Calculated properties

According to r2SCAN+rVV10, CsRbKSnBS5 [P-1] has a mean surface energy of the equilibrium shape of 0.24 J/m², a share of the equilibrium shape on its main form of face of 33 %, a flatness of the equilibrium shape of 1.34, an elongation of the equilibrium shape of 1.06, a sphericity of the equilibrium shape of 0.88 and a formation energy of a 5 nm particle of -1.016 eV per atom.

At the band alignment (HSE06, as a correction to r2SCAN) level, the (11-20) face of yttrium monoaluminate [P63cm] shows a barrier for electrons from GaAs by HSE06 of 2.78 eV, a barrier for holes from GaAs by HSE06 of 1.55 eV and a limiting barrier from GaAs by HSE06 at the most stable face of 1.55 eV.

According to r2SCAN+rVV10, CNS2F5 [P-1] has a depth of the self-trapped hole's level of 1.00 eV, a hole self-trapping energy of 0.43 eV and a hole hopping barrier of 0.19 eV.

At the DFT (r2SCAN) level, Co6NbTe3 [P63/m] shows a shear modulus of 35 GPa and a Young's modulus of 90 GPa.

At the r2SCAN+rVV10 level, LiCa2YMg2S6 [C2/m] shows a density of 2.89 g/cm³, an energy above competing phases of 30 meV/atom and a cohesive energy of 4.78 eV/atom.

According to r2SCAN+U, ordered Sr0.75Ca2.25N2 [R-3] has a formation energy of -0.87 eV per atom.

At the hybrid DFT (HSE06) level, Na2LiGe3Se2S4 [P-1] shows a formation energy of -0.78 eV per atom.

At the DFT (r2SCAN) level, the (20-21) face of ThAl3 [P63/mmc] shows a work function of 4.01 eV.

According to DFT (r2SCAN), YIr3B [Cm] (spin polarisation off) has a volume of 15.1 Å³ per atom.

At the DFT (r2SCAN) level, FeWN2 [P63mc] shows a volume of 10.5 Å³ per atom.

At the r2SCAN+D4 level, Pt2GaSe6 [C2/m] shows a formation energy of -0.44 eV per atom.

According to r2SCAN+rVV10, LaGaSb2 [Cmcm] has a density of 6.69 g/cm³, an energy above competing phases of 17 meV/atom, a cohesive energy of 4.06 eV/atom and a states at Fermi level of 0.25 per eV per atom.

According to DFT (r2SCAN), the (121) surface of Zr6GeSi [P-4] has a surface energy of 1.94 J/m².

According to DFT (r2SCAN), YSc3Hf5Ge8Se24 [Cm] has a computed band gap of 0.54 eV.

According to DFT (r2SCAN), TiPd4In3 [Pmmn] has a bulk modulus of 140 GPa.

According to the study of a defect (r2SCAN, against HSE06's band edges, with one trapped carrier's self-interaction removed), calcium on the lanthanum site (CaLa) in La6WO12 [R-3] has a dopant's formation energy in mid-gap of 0.25 eV.